Calculated properties

1. bare (110) face of molybdenum, reaction [C4H9S]* + Ru(EtCp)2 → EtCp* + [C4H9S]Ru(EtCp) (Ru(EtCp)2 = bis(ethylcyclopentadienyl)ruthenium) at a full inhibitor layer of butanethiol (bound by BuSH → C4H9S* + ½ H2; 5.9 per nm²), surface cell area 1.54 nm², p = 10 Pa: transition-state theory on r²SCAN+rVV10 (remark: not checked against measurements; a structure isn't fully relaxed; an inhibitor lifts off the surface, over an unknown barrier; from a constrained structure, not a true saddle; the final products' energy is unknown; with estimated vibrations) log10 of net reaction events per site per second at 150 °C, disregarding competing reactions -103.1, log10 of net reaction events per site per second at 250 °C, disregarding competing reactions -83.7, log10 of net reaction events per site per second at 350 °C, disregarding competing reactions -70.5
2. amorphous Al2O3 with 7.2 OH per nm², reaction O-H* + MoOCl4 → O-MoOCl3* + HCl at a full inhibitor layer of acetylacetone (enol) (bound by Hacac + OH* → C5H7O2* + H2O; 3.6 per nm²), 1.11 nm² cell, gas at 10 Pa: transition-state theory on optB88-vdW//r²SCAN+rVV10 (remark: not checked against measurements; a product has no bond to the surface, and might desorb; from a constrained structure, not a true saddle; one patch of a glass that a learned potential made; the adsorbed precursor is ionized, so this holds only at about one per cell; the slab has a lower form; with estimated vibrations) log10 of net reaction events per site per second at 250 °C, disregarding competing reactions -10.3, log10 of net reaction events per site per second at 400 °C, disregarding competing reactions -8.1, log10 of net reaction events per site per second at 550 °C, disregarding competing reactions -6.7
3. amorphous SiO2 with 4.1 OH per nm², reaction [C4H9O3P]H* + Hf(NMe2)4 → [C4H9O3P]Hf(NMe2)3* + HNMe2 (Hf(NMe2)4 = tetrakis(dimethylamido)hafnium) at a full inhibitor layer of butylphosphonic acid (bound by BuPO3H2 + OH* → PC4H10O3* + H2O; 3.4 per nm²), less one molecule per cell,, 1.45 nm² cell, gas at 10 Pa: transition-state theory on HSE06-D3(BJ)//r²SCAN+rVV10 (remark: not checked against measurements; a chelated product may be lower; an upper limit; one patch of a glass that a learned potential made; the slab has a lower form; with estimated vibrations) log10 of net reaction events per site per second at 150 °C, disregarding competing reactions 4.1, log10 of net reaction events per site per second at 250 °C, disregarding competing reactions 4.1, log10 of net reaction events per site per second at 350 °C, disregarding competing reactions 4.0
4. amorphous Si$_{2}$N$_{2}$O surface terminated with 1.7 NH$_{2}$, 3.4 OH and 3.4 NH groups per nm², reaction O-H* + SiH3Cl → O-SiH3* + HCl, surface cell area 1.18 nm², p = 10 Pa: transition-state theory on rev-vdW-DF2//r²SCAN+rVV10 (remark: this method missed its lab check on sticking probabilities; its edge-sharing tetrahedra may be unusually reactive; one patch of a glass that a learned potential made; the slab has a lower form; with estimated vibrations) log10 of net reaction events per site per second at 150 °C, disregarding competing reactions -3.9, log10 of net reaction events per site per second at 250 °C, disregarding competing reactions -3.1, log10 of net reaction events per site per second at 350 °C, disregarding competing reactions -2.5, log10 of net reaction events per site per second at 450 °C, disregarding competing reactions -2.1
5. W(110) surface covered by half a monolayer of oxygen on triply coordinated sites in a (2×1) pattern, reaction aniline → NHPh* + H* (by N-H scission, with the H going to the surface's O), surface cell area 1.13 nm², p = 10 Pa: transition-state theory on rev-vdW-DF2//r²SCAN+rVV10 (remark: this method missed its lab check on sticking probabilities; the product can fall back, so it assumes a further step that takes 1 s; with estimated vibrations) log10 of net reaction events per site per second at 150 °C, disregarding competing reactions -7.5, log10 of net reaction events per site per second at 250 °C, disregarding competing reactions -8.8, log10 of net reaction events per site per second at 350 °C, disregarding competing reactions -9.7, log10 of net reaction events per site per second at 450 °C, disregarding competing reactions -10.3
6. a-Si$_{3}$N$_{4}$ (4.3 NH$_{2}$/nm², 4.3 NH/nm²) after the reaction N-H* + MoO$_{2}$Br$_{2}$ → N-MoO$_{2}$Br* + HBr, reaction MoO2Br* + H2 → MoHO2* + HBr, surface cell area 1.16 nm², p = 10 Pa: transition-state theory on rev-vdW-DF2//r²SCAN+rVV10 (remark: not checked against measurements; its edge-sharing tetrahedra may be unusually reactive; one patch of a glass that a learned potential made; the adsorbed by-product has given its proton to another atom; the precursor's own reaction is doubtful; the slab has a lower form) log10 of net reaction events per site per second at 150 °C, disregarding competing reactions -11.9, log10 of net reaction events per site per second at 250 °C, disregarding competing reactions -9.2, log10 of net reaction events per site per second at 350 °C, disregarding competing reactions -7.4, log10 of net reaction events per site per second at 450 °C, disregarding competing reactions -6.1
7. amorphous HfO2 with 6.7 OH per nm², reaction SiMe3(NHSiMe3) → SiMe3* + NHSiMe3* (SiMe3(NHSiMe3) = hexamethyldisilazane), 1.19 nm² cell, gas at 10 Pa: transition-state theory on ωB97M-V//r²SCAN+rVV10 (remark: r2SCAN+rVV10 missed its lab check on sticking probabilities; a product has no bond to the surface, and might desorb; one patch of a glass that a learned potential made; the product can fall back, so it assumes a further step that takes 1 s; with estimated vibrations) log10 of net reaction events per site per second at 150 °C, disregarding competing reactions -6.9, log10 of net reaction events per site per second at 250 °C, disregarding competing reactions -8.7, log10 of net reaction events per site per second at 350 °C, disregarding competing reactions -10.0, log10 of net reaction events per site per second at 450 °C, disregarding competing reactions -10.9
8. a-Ta$_{2}$O$_{5}$ with a surface OH coverage of 4.7 per nm², reaction MoCl5 → MoCl4* + Cl* at a full inhibitor layer of aniline (bound by aniline + OH* → C6H6N* + H2O; 3.9 per nm²), less one molecule per cell,, surface cell area 1.27 nm², p = 10 Pa: transition-state theory on HSE06-D3(BJ)//r²SCAN+rVV10 (remark: not checked against measurements; a product has no bond to the surface, and might desorb; an unconfirmed saddle; one patch of a glass that a learned potential made; the adsorbed precursor is ionized, so this holds only at about one per cell; the product can fall back, so it assumes a further step that takes 1 s; the slab has a lower form; with estimated vibrations) log10 of net reaction events per site per second at 250 °C, disregarding competing reactions -4.3, log10 of net reaction events per site per second at 400 °C, disregarding competing reactions -6.2, log10 of net reaction events per site per second at 550 °C, disregarding competing reactions -7.5
9. Cu$_{2}$O(100) surface bearing 5.6 bridging OH groups per nm², representing the native oxide of copper, reaction [C6H6N]* + MoCl5 → Cl* + [C6H6N]MoCl4 at a full inhibitor layer of aniline (bound by aniline + OH* → C6H6N* + H2O; 4.2 per nm²), surface cell area 1.43 nm², p = 10 Pa: transition-state theory on rev-vdW-DF2//r²SCAN+rVV10 (remark: not checked against measurements; a surface atom is drawn up, over an unknown barrier; from a constrained structure, not a true saddle; in the adsorbed product the ligand only bridges to the surface; its electronic state is in doubt; other bonds change too; the adsorbed precursor is ionized, so this holds only at about one per cell; with estimated vibrations) log10 of net reaction events per site per second at 250 °C, disregarding competing reactions -15.4, log10 of net reaction events per site per second at 400 °C, disregarding competing reactions -12.0, log10 of net reaction events per site per second at 550 °C, disregarding competing reactions -9.7
10. Mo native oxide, modeled as a-MoO$_{3}$ with 4.1 OH/nm², reaction MoOCl4 → MoOCl3* + Cl*, surface cell area 1.46 nm², p = 10 Pa: transition-state theory on HSE06-D3(BJ)//r²SCAN+rVV10 (remark: r2SCAN+rVV10 missed its lab check on sticking probabilities; from a constrained structure, not a true saddle; one patch of a glass that a learned potential made; the product can fall back, so it assumes a further step that takes 1 s; with estimated vibrations) log10 of net reaction events per site per second at 150 °C, disregarding competing reactions -3.6, log10 of net reaction events per site per second at 250 °C, disregarding competing reactions -5.6, log10 of net reaction events per site per second at 350 °C, disregarding competing reactions -6.9, log10 of net reaction events per site per second at 450 °C, disregarding competing reactions -7.8
11. hydroxylated m-ZrO$_{2}$(-111) slab carrying 4.5 bridging OH per nm², reaction Mo(PhEt)2 → Mo(PhEt)* + PhEt (Mo(PhEt)2 = bis(ethylbenzene)molybdenum), surface cell area 1.33 nm², p = 10 Pa: transition-state theory on rev-vdW-DF2//r²SCAN+rVV10 (remark: this method missed its lab check on sticking probabilities; a higher saddle may lie on the way; a lower path may exist; an upper limit) log10 of net reaction events per site per second at 150 °C, disregarding competing reactions -12.9, log10 of net reaction events per site per second at 250 °C, disregarding competing reactions -10.6, log10 of net reaction events per site per second at 350 °C, disregarding competing reactions -9.1, log10 of net reaction events per site per second at 450 °C, disregarding competing reactions -7.9
12. wz-CoO(0001) with 5.7 bridging OH nm⁻², as a model of the native oxide on cobalt, reaction Ru(EtCp)2 → C14H17Ru* + H* (by C-H scission, and then H2O leaves to the gas, taking the surface's OH with it; Ru(EtCp)2 = bis(ethylcyclopentadienyl)ruthenium), surface cell area 1.40 nm², p = 10 Pa: transition-state theory on optB88-vdW//r²SCAN+rVV10 (remark: r2SCAN+rVV10 missed its lab check on sticking probabilities; an approximate top, which may be no true saddle; an upper limit; other bonds change too; this method nearly closes the oxide's gap) log10 of net reaction events per site per second at 150 °C, disregarding competing reactions -0.3, log10 of net reaction events per site per second at 250 °C, disregarding competing reactions 0.3, log10 of net reaction events per site per second at 350 °C, disregarding competing reactions 0.6, log10 of net reaction events per site per second at 450 °C, disregarding competing reactions 0.7
13. a-TiO$_{2}$ with a surface OH coverage of 4.1 per nm², reaction butanal → C4H7O* + H* (as an enolate), surface cell area 1.46 nm², p = 10 Pa: transition-state theory on r²SCAN+rVV10 (remark: this method missed its lab check on sticking probabilities; a by-product's leaving isn't counted; one patch of a glass that a learned potential made; the product can fall back, so it assumes a further step that takes 1 s; with estimated vibrations) log10 of net reaction events per site per second at 150 °C, disregarding competing reactions -8.6, log10 of net reaction events per site per second at 250 °C, disregarding competing reactions -9.5, log10 of net reaction events per site per second at 350 °C, disregarding competing reactions -10.3, log10 of net reaction events per site per second at 450 °C, disregarding competing reactions -10.8
14. Ru(0001) with O adatoms occupying 25% of the hcp hollow sites in a (2×2) array, reaction aniline → NHPh* + H* (by N-H scission, on the surface's metal atoms), surface cell area 1.01 nm², p = 10 Pa: transition-state theory on r²SCAN+rVV10 (remark: this method missed its lab check on sticking probabilities; assumes that the H is carried off; with estimated vibrations) log10 of net reaction events per site per second at 150 °C, disregarding competing reactions -3.4, log10 of net reaction events per site per second at 250 °C, disregarding competing reactions -0.3, log10 of net reaction events per site per second at 350 °C, disregarding competing reactions 1.3, log10 of net reaction events per site per second at 450 °C, disregarding competing reactions 1.2
15. clean TiN(100) surface, reaction ZnEt2 → C4H9Zn* + H* (by C-H scission, on the surface's metal atoms; ZnEt2 = diethylzinc), surface cell area 1.16 nm², p = 10 Pa: transition-state theory on rev-vdW-DF2//r²SCAN+rVV10 (remark: this method missed its lab check on sticking probabilities; assumes that the H is carried off) log10 of net reaction events per site per second at 150 °C, disregarding competing reactions -9.7, log10 of net reaction events per site per second at 250 °C, disregarding competing reactions -8.0, log10 of net reaction events per site per second at 350 °C, disregarding competing reactions -6.8, log10 of net reaction events per site per second at 450 °C, disregarding competing reactions -5.9
16. bare (111) face of copper, reaction [C2H5O]* + MoO2Cl2 → Cl* + [C2H5O]MoO2Cl at a full inhibitor layer of ethanol (bound by EtOH → C2H5O* + ½ H2; 4.7 per nm²), surface cell area 1.48 nm², p = 10 Pa: transition-state theory on r²SCAN+rVV10 (remark: not checked against measurements; a higher saddle may lie on the way; with estimated vibrations) log10 of net reaction events per site per second at 250 °C, disregarding competing reactions 4.2, log10 of net reaction events per site per second at 400 °C, disregarding competing reactions 4.2, log10 of net reaction events per site per second at 550 °C, disregarding competing reactions 4.1
17. a-WO$_{3}$ with 4.1 OH/nm² (W native oxide model), reaction C4H9S* + H2 → BuSH + H* at a full inhibitor layer of butanethiol (bound by BuSH + OH* → C4H9S* + H2O; 4.1 per nm²), surface cell area 1.46 nm², p = 10 Pa: transition-state theory on rev-vdW-DF2//r²SCAN+rVV10 (remark: r2SCAN+rVV10 missed its lab check on layers' densities and losses; one patch of a glass that a learned potential made; the loss may only thin the layer) log10 of net reaction events per site per second at 150 °C, disregarding competing reactions -15.0, log10 of net reaction events per site per second at 250 °C, disregarding competing reactions -11.7, log10 of net reaction events per site per second at 350 °C, disregarding competing reactions -9.4, log10 of net reaction events per site per second at 450 °C, disregarding competing reactions -7.8
18. bare TiSi$_{2}$(001) in the C54 phase, reaction [C5H4N]* + Ru(tmm)(CO)3 → [C5H4N]Ru(tmm)(CO)2* + CO (Ru(tmm)(CO)3 = tricarbonyl(trimethylenemethane)ruthenium) at a full inhibitor layer of pyridine (bound by pyridine → C5H4N* + H*; 3.8 per nm²), surface cell area 1.57 nm², p = 10 Pa: transition-state theory on r²SCAN+rVV10 (remark: not checked against measurements; from a constrained structure, not a true saddle; the final products' energy is unknown; the slab has a lower form; with estimated vibrations) log10 of net reaction events per site per second at 150 °C, disregarding competing reactions -45.5, log10 of net reaction events per site per second at 250 °C, disregarding competing reactions -37.3, log10 of net reaction events per site per second at 350 °C, disregarding competing reactions -31.6
19. H-terminated Si(110) (one H per top-layer Si atom), reaction Si-H* + PH2(tBu) → Si-PH(tBu)* + H2 (PH2(tBu) = (tert-butyl)phosphine), surface cell area 1.25 nm², p = 10 Pa: transition-state theory on HSE06-D3(BJ)//r²SCAN+rVV10 (remark: r2SCAN+rVV10 missed its lab check on sticking probabilities; with estimated vibrations) log10 of net reaction events per site per second at 150 °C, disregarding competing reactions -17.9, log10 of net reaction events per site per second at 250 °C, disregarding competing reactions -14.4, log10 of net reaction events per site per second at 350 °C, disregarding competing reactions -12.0, log10 of net reaction events per site per second at 450 °C, disregarding competing reactions -10.3
20. bare (111) face of platinum, reaction Mo(NtBu)2(NMe2)2 → Mo(NtBu)2(NMe2)* + NMe2* (Mo(NtBu)2(NMe2)2 = bis(tert-butylimido)bis(dimethylamido)molybdenum), surface cell area 1.07 nm², p = 10 Pa: transition-state theory on optB88-vdW//r²SCAN+rVV10 (remark: r2SCAN+rVV10 missed its lab check on sticking probabilities; its electronic state is in doubt; the product can fall back, so it assumes a further step that takes 1 s; the saddle may be that of another motion) log10 of net reaction events per site per second at 150 °C, disregarding competing reactions 2.8, log10 of net reaction events per site per second at 250 °C, disregarding competing reactions 2.4, log10 of net reaction events per site per second at 350 °C, disregarding competing reactions 2.1, log10 of net reaction events per site per second at 450 °C, disregarding competing reactions 1.9